Computed values

r2SCAN with spin-orbit coupling predicts that RaWO$_4$ in I4$_1$/a, no. 88 has a VBM spin splitting (r2SCAN) of 0.000 meV, a r2SCAN Rashba coefficient α$_R$ at the valence band maximum of 0.00 eV Å, a r²SCAN spin-splitting energy ΔE at the CBM of 0.000 meV, a r²SCAN conduction-band-edge Rashba constant of 0.00 eV Å and a r2SCAN VBM valley splitting of 0.000 meV. r2SCAN with spin-orbit coupling gives AlSiTe$_3$ in R-3, no. 148 a VBM spin splitting (r2SCAN) of 0.000 meV, a r2SCAN Rashba coefficient α$_R$ at the valence band maximum of 0.00 eV Å, a r²SCAN spin-splitting energy ΔE at the CBM of 0.000 meV, a r²SCAN conduction-band-edge Rashba constant of 0.00 eV Å and a r2SCAN VBM valley splitting of 0.000 meV. r2SCAN with spin-orbit coupling gives NbSiBr$_7$Cl in C2/m, no. 12 a VBM spin splitting (r2SCAN) of 0.000 meV, a r2SCAN Rashba coefficient α$_R$ at the valence band maximum of 0.00 eV Å, a r²SCAN spin-splitting energy ΔE at the CBM of 0.000 meV, a r²SCAN conduction-band-edge Rashba constant of 0.00 eV Å and a r2SCAN VBM valley splitting of 0.000 meV. r2SCAN with spin-orbit coupling gives KTl$_3$F$_6$ in Fm-3m, no. 225 a VBM spin splitting (r2SCAN) of 0.000 meV, a r2SCAN Rashba coefficient α$_R$ at the valence band maximum of 0.00 eV Å, a r²SCAN spin-splitting energy ΔE at the CBM of 0.000 meV, a r²SCAN conduction-band-edge Rashba constant of 0.00 eV Å and a r2SCAN VBM valley splitting of 0.000 meV.